Computed values

Crystal & Symmetry & Theory & Total magnetic moment per atom [μB/atom] \\
\hline
Ba$_2$(BO$_3$)Br & P-3m1 & r2SCAN & 0.00 \\
LiEuAs & P-62m & r2SCAN & 2.33 \\
NaNi$_4$O$_4$F & I4/mmm & r2SCAN+rVV10 & 0.00 \\
RbMnBe$_3$As$_3$ & P4mm & r2SCAN+rVV10 & 0.00 \\
Ra2PbO4 & Pbam & r2SCAN & 0.00 \\
PdCl2 & C2/m & PBE & 0.00 \\
KBi$_2$FeO$_6$ & R3 & HSE06 & 0.00 \\
Cu$_2$Mn$_2$GeTe$_4$ & Fmm2 & r2SCAN & 0.00 \\
YFe$_2$Co$_3$ & P6/mmm & PBE & 1.50 \\
KFeAs & P4/nmm & r2SCAN & 0.00 \\
Tl$_3$CrBrCl$_4$ & P4/mbm & r2SCAN+U+rVV10 & 0.00 \\
Li2CaTa2O7 & I4/mmm & r2SCAN & 0.00 \\
CsVF3 & Pm-3m & HSE06 & 0.00 \\
RbGd3S5 & Cmcm & PBE & 0.00 \\
RbTlPb2S3 & P-1 & r2SCAN+rVV10 & 0.00 \\
CoWOF6 & Cmc21 & PBE & 0.00 \\